First-principles data

We ran PBEsol on HSE06 geometries on H_i-H_i in MgO (magnesium oxide) (charge -1, spin 1/2, about D2h symmetry, nucleus: Mg with 2 H at 1.76 Å and 4 O at 2.03 to 2.14 Å, 1.76 Å from the atom with the most spin, mean of 2 alike) (remark: this charge is never the stable one) and found that its atomic spin population (Voronoi partitioning) is 0.009 electrons. We ran r2SCAN+rVV10 on the reaction ZnCl2(NMe3)2* + 2 H* (on O) → Zn vacancy holding 2 H + ZnCl2(NMe3)2(g) at a top Zn atom (originally bonded to 3 O) on clean (10-10)-oriented slab of wurtzite ZnO (lateral cell area of 1.34 nm²) (remark: not checked against measurements; a state may be metastable) and found that its E_des(etch product) is 2.75 eV. We ran r2SCAN on an O atom (bonded to 1 In and 3 Zn; 2.78 Å from the defect) at interstitial H (charge -1; as a hydroxyl; nearest metals Zn at 2.4 Å, Zn at 2.5 Å, In at 2.5 Å, In at 2.6 Å and In at 2.7 Å) in amorphous In-Zn oxide (In:Zn = 1:1) (remark: such values missed their lab check; a learned potential made the glass; it may ionize in a larger cell; metals trap two of the electrons, and in HSE06 such forms are almost never as stable as charge +1; includes a lasting rearrangement of the glass; the sign means little, as η is near 1) and found that its ¹⁷O quadrupolar coupling constant C_Q is 2.99 MHz and its quadrupole asymmetry parameter η is 0.91. When interstitial H in amorphous InGaZnO4 (cooled at 3 K/ps) (168-atom sample no. 5) is calculated with r2SCAN (remark: a learned potential made the glass; not checked against measurements; the RPA puts such levels lower in energy), the (+1/-1) transition level below the conduction band minimum (most stable site for each charge state, hydride only for charge -1) is -0.92 eV and the energy separation EC − ET for the +1/-1 transition between the lowest-energy sites of the two charge states is -0.85 eV. We ran RPBE on an adsorbed Mo monomer on Rh(111) stretched biaxially by 3% (remark: the same calculation in r2SCAN+rVV10 missed its lab check on metal adatoms) and found that its E_ads (vs. isolated atom, negative = bound) is -4.661 eV. When Cl_C-Va_C in 4H-SiC [P6_3mc] (energetically preferred configuration in each charge state) is calculated with DD-r2SCAN (remark: not checked against measurements), the relaxation volume (charge state +2, electron reservoir at the VBM) is 8.0 Å³, the relaxation volume of the defect with charge +2, electron chemical potential at the CBM is 9.0 Å³, the slope of defect formation energy vs. (001) biaxial tensile strain, charge state +2, Fermi level at VBM is -262 meV/%, the rate of change of the formation energy with uniaxial-stress tensile strain along [100], q = +2, Fermi energy at the valence band edge, lowest value over orientations is -226 meV/% and the formation energy change per unit tensile strain under [100] uniaxial stress, highest value over orientations, q = +2, EF at the valence band maximum is 19 meV/%. We ran DD-r2SCAN on Mg_Hf in monoclinic HfO2 [P2_1/c] (spin state with total moment 1 μB for defect charge -1 and 0 μB for defect charge -2) (remark: one charge is never the lowest (negative U); such values missed their lab check) and found that its accepting-mode phonon energy ħΩ for charge state -1, along the -1/-2 configuration coordinate is 30 meV, its Franck–Condon relaxation energy in charge state -2 after a vertical transition from charge state -1 is 1.48 eV, its mean number of phonons emitted (Huang–Rhys factor) on relaxing in charge state -2 from the charge -1 geometry is 40, its accepting-mode phonon energy ħΩ for charge state -2, along the -1/-2 configuration coordinate is 33 meV and its full width at half maximum of the emission band at 0 K for electron capture at charge -1 is 0.57 eV. We ran PBE0-D3(BJ)//ωB97X-D3(BJ) on the gas-phase ion-pair dissociation e⁻ + WHF3 → WHF2⁺ + F⁻ + e⁻ (remark: not checked against measurements) and found that its thermodynamic threshold (T = 0 K) is 10.46 eV. We ran HSE06 on defect complex of an oxygen vacancy and an added fluorine atom near the a-HfO2/a-SiO2 heterointerface (depth in a-HfO2 = 0.3 Å, relative to interface 1) (remark: one site in one model) and found that its net spin magnetic moment in charge state -1 is 0.00 μ_B, its shortest interatomic distance from the F atom to a bonded neighbour, Hf, charge state -1 is 2.088 Å and its IAO charge of the F atom, charge state -1 is -0.48 e. When the reaction Sn(CH3COO)4* + 4 H* (on O) → Sn vacancy holding 4 H + Sn(CH3COO)4(g) at a top Sn atom (originally bonded to 5 O) on adsorbate-free rutile-type SnO2(110) (lateral cell area of 1.29 nm²) is calculated with RPBE//r2SCAN+rVV10 (remark: not checked against measurements; a state may be metastable; crowded by its periodic images; sensitive to the slab's thickness), the E_des(etch product) is 0.10 eV. When the reaction HfCp(NMe2)3 → Hf(C5H5)(NMe2)2* + NMe2* (HfCp(NMe2)3 = (cyclopentadienyl)tris(dimethylamido)hafnium) at a full inhibitor layer of 1-octanethiol (bound by OctSH → C8H17S* + ½ H2; 6.1 per nm²), less one molecule per cell, on clean Cu(111) surface (1.48 nm² slab cell, gas phase at 10 Pa) is calculated with transition-state theory on rev-vdW-DF2//r2SCAN+rVV10 (remark: not checked against measurements; a lower path may exist; a surface atom is drawn up, over an unknown barrier; an inhibitor lifts off the surface, over an unknown barrier; from a constrained structure, not a true saddle; includes a rearrangement of the surface; the final products' energy is unknown; the inhibitors move aside, over an unknown barrier; with estimated vibrations), the log10(net TOF / s⁻¹) at 150 °C, without competing reactions is -85.5, the log10(net TOF / s⁻¹) at 250 °C, without competing reactions is -70.2 and the log10(net TOF / s⁻¹) at 350 °C, without competing reactions is -59.8. We ran transition-state theory on rev-vdW-DF2 with r2SCAN+rVV10's prefactor on one Rh atom adsorbed on Si(111) with each topmost Si atom capped by a single H (remark: the same calculation in r2SCAN+rVV10 missed its lab check on barriers; it lies within the top layers, so is no ordinary adatom) and found that its adatom hop rate per path along the easy diffusion direction at 25 °C is 3.5e-08 s⁻¹, its adatom hop rate per path along the easy diffusion direction at 100 °C is 0.00038 s⁻¹, its adatom hop rate per path along the easy diffusion direction at 250 °C is 16 s⁻¹ and its adatom hop rate per path along the easy diffusion direction at 400 °C is 5700 s⁻¹. We ran ωB97M-V//ωB97X-D3(BJ) on electron-attachment-induced dissociation of gaseous SH into S⁻ and a neutral hydrogen atom (remark: not checked against measurements) and found that its thermodynamic threshold (T = 0 K) is 1.55 eV. We ran optB88-vdW//rev-vdW-DF2 on the reaction cyclo[C(CHCH)CCHCHCH]* + O* → cyclo[C(CCH)CCHCHCH]* + OH* on Ir(211) (remark: the same calculation in rev-vdW-DF2 missed its lab check) and found that its ETS − EIS, with the reactants adsorbed separately as the initial state is 1.93 eV. When AlI2 on RuAl(100) with Al termination and an O precoverage of 20.5 per nm² (simulation cell of 1.07 nm² in the surface plane) is calculated with rev-vdW-DF2 (remark: the surface itself rearranges; the layer rearranges into a lower form than its reference; may include a further rebuilding of the surface), the q_Bader(ads) is 1.07 e, the change in surface work function after adsorption is 0.05 eV and the highest harmonic vibrational frequency of the adsorbate is 468 cm^-1. When layered hexagonal (held flat) AlN with Ca on 4.17% of the cation sites and Zr on 4.17% of the cation sites (stress-free, one quasi-random Al44Ca2Zr2N48 cell) is calculated with PBEsol (remark: the same calculation in HSE06 missed its lab check), the theoretical bandgap (counting any defect levels) is 2.46 eV.